An In atom (with a share of the trapped electrons; neighbours O at 2.10, 2.12 and 2.19 Å; nearest metal Zn at 2.53 Å; 1.8 Å from the defect) at an O vacancy (charge 0; the missing O was bonded to 2 In and 1 Zn; nearest metals In at 1.8 Å, Zn at 2.1 Å, In at 2.5 Å, Ga at 3.1 Å and Ga at 3.6 Å) in amorphous InGaZnO4 of low density (5.24 g/cm³) was studied in r2SCAN ΔSCF (remark: not checked against measurements; a learned potential made the glass), where its ΔBE(In 3d) relative to the In mean in the defect-free film equals 0.09 eV.

An In atom (with a share of the trapped electrons; neighbours O at 2.11, 2.17, 2.28, 2.28 and 2.46 Å; nearest metal Ga at 2.81 Å; 2.15 Å from the defect) at an O vacancy (charge 0; the missing O was bonded to 1 In and 3 Ga; nearest metals Ga at 1.3 Å, In at 2.2 Å, Ga at 2.4 Å, Ga at 3.0 Å and In at 3.5 Å) in amorphous ternary oxide containing indium and gallium in a mole ratio of 1 to 5 was studied in LAK ΔSCF on r2SCAN geometries (remark: not checked against measurements; a learned potential made the glass), where its ΔBE(In 3d) relative to the In mean in the defect-free film equals -0.47 eV.

Within LAK ΔSCF on r2SCAN geometries, an In atom (with a share of the trapped electrons; neighbours O at 2.11, 2.23, 2.27 and 2.43 Å; nearest metal In at 2.82 Å; 4.17 Å from the defect) at interstitial H (charge -1; as a hydroxyl; nearest metals In at 2.4 Å, In at 2.6 Å, In at 2.6 Å, Ga at 2.7 Å and In at 3.0 Å) in amorphous In-Ga-Zn-O (In:Ga:Zn = 5:1:3) (remark: not checked against measurements; a learned potential made the glass; the structure isn't a minimum in HSE06; it may ionize in a larger cell; metals trap two of the electrons, and in HSE06 such forms are almost never as stable as charge +1; without the cell's charged background, about 0.2 eV higher per unit of positive charge) is found to have a ΔBE(In 3d) relative to the In mean in the defect-free film of -0.44 eV.

An In atom (with a share of the trapped electrons; neighbours O at 2.15, 2.21, 2.21 and 2.25 Å; nearest metal In at 3.01 Å; 1.31 Å from the defect) at an O vacancy (charge 0; the missing O was bonded to 3 In; nearest metals In at 1.3 Å, In at 1.9 Å, In at 2.6 Å, In at 3.6 Å and Zn at 3.8 Å) in amorphous In-Ga-Zn-O (In:Ga:Zn = 3:1:2) was studied in r2SCAN ΔSCF (remark: not checked against measurements; a learned potential made the glass), where its ΔBE(In 3d) relative to the In mean in the defect-free film equals -0.25 eV.

An In atom (with a share of the trapped electrons; neighbours O at 2.10, 2.14 and 2.26 Å; nearest metal Zn at 2.76 Å; 4.51 Å from the defect) at an O vacancy holding one H (charge -1; as H on metal; the missing O was bonded to 2 Ga and 1 Zn; nearest metals Ga at 1.7 Å, Ga at 1.9 Å, Zn at 2.4 Å, Ga at 2.6 Å and Ga at 3.7 Å) in amorphous In-Ga-Zn-O (In:Ga:Zn = 2:1:1) was studied in HSE06 ΔSCF on r2SCAN geometries (remark: not checked against measurements; a learned potential made the glass; the structure isn't a minimum in HSE06; metals trap two of the electrons, and in HSE06 such forms are almost never as stable as charge +1; without the cell's charged background, about 0.2 eV higher per unit of positive charge), where its ΔBE(In 3d) relative to the In mean in the defect-free film equals -0.18 eV.

Within HSE06 ΔSCF on r2SCAN geometries, an In atom (with a share of the trapped electrons; neighbours O at 2.14, 2.27, 2.31 and 2.50 Å; nearest metal In at 2.93 Å; 2.01 Å from the defect) at an O vacancy (charge 0; the missing O was bonded to 2 In and 1 Ga; nearest metals In at 2.0 Å, In at 2.4 Å, Ga at 2.6 Å, Zn at 3.1 Å and In at 3.8 Å) in amorphous In-Ga-Zn oxide (In:Ga:Zn = 1:1:2) (remark: not checked against measurements; a learned potential made the glass) is found to have a ΔBE(In 3d) relative to the In mean in the defect-free film of -0.46 eV.

An In atom (neighbours O at 2.05, 2.16, 2.16, 2.21 and 2.38 Å; nearest metal Zn at 3.19 Å; 2.38 Å from the defect) at an O vacancy (charge +2; the missing O was bonded to 3 In and 1 Ga; nearest metals In at 2.0 Å, In at 2.4 Å, In at 2.7 Å, Ga at 2.9 Å and In at 3.2 Å) in amorphous In-Ga-Zn oxide (In:Ga:Zn = 4:2:3) was studied in LAK ΔSCF on r2SCAN geometries (remark: not checked against measurements; a learned potential made the glass; without the cell's charged background, about 0.2 eV higher per unit of positive charge), where its ΔBE(In 3d) relative to the In mean in the defect-free film equals 0.48 eV.

Within r2SCAN ΔSCF, an In atom (with a share of the trapped electrons; neighbours O at 2.07, 2.09, 2.09 and 2.31 Å; nearest metal Ga at 2.79 Å; 1.86 Å from the defect) at an O vacancy (charge 0; the missing O was bonded to 3 In and 1 Ga; nearest metals Ga at 1.6 Å, In at 1.9 Å, In at 2.4 Å, In at 2.5 Å and In at 3.7 Å) in amorphous ternary oxide containing indium and gallium in a mole ratio of 3 to 1 (remark: not checked against measurements; a learned potential made the glass) is found to have a ΔBE(In 3d) relative to the In mean in the defect-free film of -0.29 eV.

Within LAK ΔSCF on r2SCAN geometries, an In atom (with a share of the trapped electrons; neighbours O at 2.10, 2.16, 2.25 and 2.43 Å; nearest metal In at 2.86 Å; 1.75 Å from the defect) at an O vacancy (charge 0; the missing O was bonded to 3 In; nearest metals In at 1.8 Å, In at 1.8 Å, In at 2.5 Å, In at 3.4 Å and In at 3.7 Å) in amorphous In₂O₃ (a-In₂O₃) (remark: not checked against measurements; a learned potential made the glass) is found to have a ΔBE(In 3d) relative to the In mean in the defect-free film of 0.06 eV.

An In atom (neighbours O at 2.09, 2.10, 2.12, 2.16 and 2.22 Å; nearest metal Zn at 3.12 Å; 2.29 Å from the defect) at an O vacancy (charge +2; the missing O was bonded to 4 In; nearest metals In at 2.3 Å, In at 2.3 Å, In at 2.5 Å, In at 2.6 Å and Ga at 3.7 Å) in amorphous In-Ga-Zn oxide (In:Ga:Zn = 4:1:1) was studied in HSE06 ΔSCF on r2SCAN geometries (remark: not checked against measurements; a learned potential made the glass; without the cell's charged background, about 0.2 eV higher per unit of positive charge), where its ΔBE(In 3d) relative to the In mean in the defect-free film equals 0.48 eV.

Within r2SCAN ΔSCF, an In atom (neighbours O at 2.04, 2.13, 2.19 and 2.38 Å; H at 1.73 Å; nearest metal Zn at 3.15 Å; 1.73 Å from the defect) at interstitial H (charge -1; as H on metal; nearest metals In at 1.7 Å, In at 2.2 Å, Zn at 2.3 Å, Zn at 3.4 Å and In at 3.5 Å) in amorphous In-Ga-Zn oxide (In:Ga:Zn = 10:1:1) (remark: not checked against measurements; a learned potential made the glass; usually not the lowest form at this charge; includes a lasting rearrangement of the glass; without the cell's charged background, about 0.2 eV higher per unit of positive charge) is found to have a ΔBE(In 3d) relative to the In mean in the defect-free film of 0.20 eV.

Within r2SCAN ΔSCF, an In atom (with a share of the trapped electrons; neighbours O at 2.10, 2.14, 2.16 and 2.32 Å; nearest metal In at 2.79 Å; 2.38 Å from the defect) at interstitial H (charge -1; as a hydroxyl; nearest metals Ga at 2.4 Å, In at 2.4 Å, Ga at 2.4 Å, In at 2.7 Å and Ga at 2.7 Å) in amorphous ternary oxide containing indium and gallium in a mole ratio of 2 to 1 (remark: not checked against measurements; a learned potential made the glass; the structure isn't a minimum in HSE06; metals trap two of the electrons, and in HSE06 such forms are almost never as stable as charge +1; without the cell's charged background, about 0.2 eV higher per unit of positive charge) is found to have a ΔBE(In 3d) relative to the In mean in the defect-free film of -0.09 eV.